First-principles data

## protolytic elimination of HCl from InCl3 + CH3CH2OH to form In(CH3CH2O)Cl2 in the gas phase
ωB97X-D3(BJ) results
In-Cl distance (reacting bond in the first reactant): 2.28 Å
In-Cl Mayer bond order (reacting bond in the first reactant): 1.06
Hirshfeld charge on the In in the first reactant: 0.67 e
H-O distance (reacting bond in the second reactant): 0.96 Å
H-O Mayer bond order (reacting bond in the second reactant): 0.98

## the gas-phase ligand exchange InCl3 + Ga(CH3)3 → In(CH3)Cl2 + Ga(CH3)2Cl
ωB97X-D3(BJ) results
In-Cl distance (reacting bond in the first reactant): 2.28 Å
In-Cl Mayer bond order (reacting bond in the first reactant): 1.06
Hirshfeld charge on the In in the first reactant: 0.67 e
Ga-C distance (reacting bond in the second reactant): 1.97 Å
Ga-C Mayer bond order (reacting bond in the second reactant): 1.03
Hirshfeld charge on the Ga in the second reactant: 0.52 e